Simulation summary

Calculations on the reaction cyclo[C(C(C)(CH2))CCC(CH2)CHCH]* → cyclo[C(CC)CCC(CH2)CHCH]* + CH2* on Ru(10-15) with harmonic transition-state theory on rev-vdW-DF2 (remark: this method missed its lab check on barriers) yield a log10 of the forward rate constant in s⁻¹ at 200 °C of -1.4, a log10 of the forward rate constant in s⁻¹ at 300 °C of 1.2, a log10 of the forward rate constant in s⁻¹ at 400 °C of 3.0 and a common logarithm of the rate constant of the back reaction in s⁻¹ per site, at 300 °C and unit coverages of 2.9.

With harmonic transition-state theory on optB88-vdW//rev-vdW-DF2, we obtain for the reaction cyclo[CH2CH2CH2CHCHCH]* → chd* + H* on Si-terminated Mo3Si(110) (chd: 1,3-cyclohexadiene) (remark: the same calculation in rev-vdW-DF2 missed its lab check on barriers) a log10 of the forward rate constant in s⁻¹ at 200 °C of 1.5, a log10 of the forward rate constant in s⁻¹ at 300 °C of 3.5, a log10 of the forward rate constant in s⁻¹ at 400 °C of 4.9 and a common logarithm of the rate constant of the back reaction in s⁻¹ per site, at 300 °C and unit coverages of 7.5.

Calculations on the reaction MoCp(CO)2(NO)* → MoCp(CO)(NO)* + CO* on Mo(110) precovered with 1.7 (Cp) per nm² (1.75 nm² cell) with harmonic transition-state theory on r2SCAN+rVV10//rev-vdW-DF2 (remark: the same calculation in rev-vdW-DF2 missed its lab check on clean surfaces' barriers; an adsorbed state may be short-lived; it may split as it lands; may be too fast, as any rise to the separated fragments isn't counted) yield a log10 of the forward rate constant in s⁻¹ at 200 °C of 8.1, a log10 of the forward rate constant in s⁻¹ at 300 °C of 9.0 and a log10 of the forward rate constant in s⁻¹ at 400 °C of 9.6.

Calculations on protonation of adsorbed acac by HCOOH* to form Hacac* and HCOO* on Ir(211) (Hacac: acetylacetone (enol), acac: acetylacetonate) with harmonic transition-state theory on optB88-vdW//rev-vdW-DF2 (remark: the same calculation in rev-vdW-DF2 missed its lab check on barriers; the saddle is mainly another motion than the bond's breaking) yield a base-10 logarithm of the per-site forward rate constant in s⁻¹ at 200 °C and unit coverages of 8.6, a base-10 logarithm of the per-site forward rate constant in s⁻¹ at 300 °C and unit coverages of 9.2, a base-10 logarithm of the per-site forward rate constant in s⁻¹ at 400 °C and unit coverages of 9.6 and a common logarithm of the rate constant of the back reaction in s⁻¹ per site, at 300 °C and unit coverages of 5.2.

With harmonic transition-state theory on rev-vdW-DF2, we obtain for the reaction Rh(cod)(Cp)* → Rh(cyclo[CH2CH2CHCHCH2CHCHCH])(Cp)* + H* on Rh(111) precovered with 5.7 NH per nm² (1.57 nm² cell, cod: 1,5-cyclooctadiene) (remark: this method missed its lab check on clean surfaces' barriers; may be too fast, as any rise to the separated fragments isn't counted) a log10 of the forward rate constant in s⁻¹ at 200 °C of 0.5, a log10 of the forward rate constant in s⁻¹ at 300 °C of 2.7, a log10 of the forward rate constant in s⁻¹ at 400 °C of 4.3 and a log10 of the reactive sticking probability at 300 °C, assuming no blocking by the layer of -6.5.

Calculations on CH2CN(ads) → CH2(ads) + CN(ads) on δ-Ni2Si(100) with Ni termination, axes b < a < c with harmonic transition-state theory on optB88-vdW//rev-vdW-DF2 (remark: the same calculation in rev-vdW-DF2 missed its lab check on barriers) yield a log10 of the forward rate constant in s⁻¹ at 200 °C of 0.9, a log10 of the forward rate constant in s⁻¹ at 300 °C of 2.9, a log10 of the forward rate constant in s⁻¹ at 400 °C of 4.3 and a common logarithm of the rate constant of the back reaction in s⁻¹ per site, at 300 °C and unit coverages of 6.0.

With harmonic transition-state theory on rev-vdW-DF2, we obtain for the surface reaction CCCCC(a) → CCC(a) + C2(a) over Si-terminated PtSi(011) (axes b < a < c) (remark: this method missed its lab check on barriers; a much lower path may exist) a log10 of the forward rate constant in s⁻¹ at 200 °C of -14.5, a log10 of the forward rate constant in s⁻¹ at 300 °C of -9.8 and a log10 of the forward rate constant in s⁻¹ at 400 °C of -6.4.

With harmonic transition-state theory on r2SCAN+rVV10//rev-vdW-DF2, we obtain for the surface reaction SiFI_ads → SiF_ads + I_ads on NiSi(111), Ni/Si termination (remark: the same calculation in rev-vdW-DF2 missed its lab check on barriers; the surface itself rearranges; an adsorbate has partly split; the saddle has no imaginary mode on a rigid slab; the saddle is mainly another motion than the bond's breaking) a log10 of the forward rate constant in s⁻¹ at 200 °C of 11.2, a log10 of the forward rate constant in s⁻¹ at 300 °C of 11.3 and a log10 of the forward rate constant in s⁻¹ at 400 °C of 11.5.